First-principles data

α-cristobalite SiO2(101) with 4.9 single silanols per nm², reaction O-AlMeCl* + H2O → O-AlMe(OH)* + HCl (co-reactant's ligand exchange; following O-H* + AlMe2Cl → O-AlMeCl* + CH4; the grafted Al is bonded to one O and one OH of the surface), 1.63 nm² cell / HSE06-D3(BJ)//r2SCAN+rVV10 (remark: r2SCAN+rVV10 missed its lab check on barriers; a higher saddle may lie on the way) / E_act (adsorbed reactants → TS): 1.37 eV / E(TS) − E(separated reactants): 0.26 eV / barrier for the reverse step from an intermediate: 0.38 eV